We ran r²SCAN on Sr<sub>2</sub>FeTiO<sub>6</sub> (space group P4/mbm) and found that its E<sub>form</sub> is -2.86 eV atom⁻¹. When KLuSe<sub>2</sub> (space group R-3m) is calculated with GGA-PBE, the E<sub>form</sub> is -1.71 eV atom⁻¹. We ran r2SCAN+U on La<sub>3</sub>FeO<sub>5</sub> (space group Pmmm) and found that its E<sub>form</sub> is -3.09 eV atom⁻¹. We ran optB86b-vdW on LiReO4 (space group Cmcm) and found that its E<sub>form</sub> is -1.97 eV atom⁻¹. As measured, LiReO4 (phase not stated) has a formation enthalpy of -253.4 kcal/mol (298 K). When K2MgSn (space group P63/mmc) is calculated with r2SCAN+rVV10, the E<sub>form</sub> is -0.24 eV atom⁻¹. When silver chromium disulfide (space group R-3m) is calculated with r²SCAN, the E<sub>form</sub> is -0.74 eV atom⁻¹. When BaHfSe3 (space group Cmcm) is calculated with r2SCAN+rVV10, the E<sub>form</sub> is -1.91 eV atom⁻¹. We ran r²SCAN on Hf3Ti2Pt3C (space group Cmcm) and found that its E<sub>form</sub> is -0.98 eV atom⁻¹. We ran r2SCAN+rVV10 on K<sub>5</sub>AuSb<sub>2</sub> (space group R-3m) and found that its E<sub>form</sub> is -0.58 eV atom⁻¹. When Si(BO3)Cl (space group R-3) is calculated with optB86b-vdW, the E<sub>form</sub> is -2.37 eV atom⁻¹. When Cs<sub>4</sub>RbPtAu<sub>3</sub> (space group P6<sub>3</sub>/mmc) is calculated with GGA-PBE, the E<sub>form</sub> is -0.18 eV atom⁻¹. We ran r²SCAN on Tl<sub>2</sub>SrO<sub>2</sub>F<sub>4</sub> (space group Ccce) and found that its E<sub>form</sub> is -2.31 eV atom⁻¹.